BaNb<sub>7</sub>O<sub>9</sub> in P4/mmm, tetragonal was studied in PBEsol, where its bulk modulus equals 218 GPa.
orthorhombic Y<sub>2</sub>TiO<sub>5</sub> in Pnma, orthorhombic was studied in r2SCAN, where its bulk modulus equals 148 GPa.